At the r2SCAN level, PdCoTi₂ (Cmmm) shows a mean density of states in a window of roughly ±0.4 eV centred on E_F of 1.117 states/eV per atom, a shear modulus (VRH average) of 50.16 GPa, an E_VRH of 137.6 GPa, a ν (Hill average) of 0.371, a longitudinal sound velocity v_l (polycrystalline) of 5.643 km/s and a transverse sound velocity v_t of the polycrystalline aggregate of 2.551 km/s.

According to vdW-DF-cx, a Fe substitutional on Nb in 2H-niobium(IV) selenide (P6₃/mmc) (1/8 substitution) has a mean density of states in a window of roughly ±0.4 eV centred on E_F of 0.562 states/eV per atom, a net μ_spin per cell of 0.002 μ_B and a maximum local spin moment of 0.001 μ_B.